DFT results

formula, case, functional, result
[VOCl2(OH)(H2O)]⁻(aq), "distorted trigonal bipyramidal, doublet", ωB97M-V/SMD//B3LYP-D4 with no outer waters, intrinsic atomic orbital charge on V 1.27 e; mean intrinsic atomic orbital charge per Cl ligand -0.63 e; intrinsic atomic orbital charge on the water ligand 0.15 e; intrinsic atomic orbital charge on the hydroxide ligand -0.54 e; intrinsic atomic orbital charge on the oxo ligand -0.62 e; intrinsic atomic orbital charge on the most positive H 0.435 e
monocation [VCl2(OH)(H2O)3]⁺ in water solution, "octahedral, doublet", ωB97M-V/SMD//B3LYP-D4 with no outer waters, intrinsic atomic orbital charge on V 1.40 e; mean intrinsic atomic orbital charge per Cl ligand -0.49 e; mean intrinsic atomic orbital charge per water ligand 0.22 e; intrinsic atomic orbital charge on the hydroxide ligand -0.07 e; intrinsic atomic orbital charge on the most positive H 0.464 e; spin population on V 1.06